formula & symmetry & case & theory & remark & cell volume per atom [Å³/atom] \\
\hline
SrMg2Ta2O8 & R3m & - & GGA-PBEsol & - & 14 \\
Ca2AuCu4As3 & P-4m2, #115 & biaxially strained by +2.4% in the (001) plane & GGA-PBEsol & - & 18 \\
MgNi2Al & Fm-3m, #225 & - & MACE-MPA-0 (machine-learned potential) & - & 13 \\
Pt3ZrO & Pm-3m, #221 & - & vdW-DF2 & - & 18 \\
FePd4Au & Pmmm & spins parallel & GGA-PBEsol & - & 15 \\
C6H12N2PdS4 & P-1, #2 & - & rVV10 & - & 11 \\
PbSn2Se3 & Immm, #71 & biaxially strained by +2.25% in the (001) plane & GGA-PBEsol & - & 28 \\
WFeB2 & Pnma, #62 & - & PET-OMat-S (machine-learned potential) & - & 9 \\
CeY3Rh4P4 & C2 & -1% biaxial strain in the (001) plane & r2SCAN meta-GGA & - & 18 \\
NbMo2S3Se3 & P3m1 & - & r2SCAN+D3(BJ) & - & 20 \\
Ru2NiAl2 & I4mm & - & r2SCAN meta-GGA & - & 13 \\
BaPtTeS6 & P312 & - & GGA-PBEsol & - & 26 \\
InSbSTe2 & Imm2 & - & r2SCAN meta-GGA & doubtful: it relaxed to a cell whose proportions differ from the given one's by over 8% & 30 \\
HgPb2SnS4 & Cmmm, #65 & - & GGA-PBEsol & - & 24 \\
Cu2GaAlS4 & P1, #1 & - & GGA-PBEsol & doubtful: it relaxed to a cell whose proportions differ from the given one's by over 8% & 18 \\
LaTiSbO6 & P312, #149 & - & SevenNet-l3i5 (machine-learned potential) & - & 14 \\
MnAgIn2Te4 & I-42m, #121 & - & r2SCAN meta-GGA & - & 35 \\
Pd4Cu5 & I4/mmm, #139 & - & EAM (force field) & - & 13 \\
Ni2CuAl & P4/mmm, #123 & - & HISS & - & 11 \\
NbRh5 & Cmmm, #65 & biaxially strained by -2.4% in the (010) plane & r2SCAN meta-GGA & - & 14 \\
Ca2Al3Ga5 & Amm2 & +3% biaxial strain in the (010) plane & GGA-PBEsol & - & 21 \\
Mn2Au4Pd3 & C2/m, #12 & - & r2SCAN meta-GGA & not the ground state & 16 \\
MgHg2S3 & Cc, #9 & - & r2SCAN+D4 & - & 25 \\
SrRu2S6 & P-31m & - & vdW-DF3-opt1 & - & 19 \\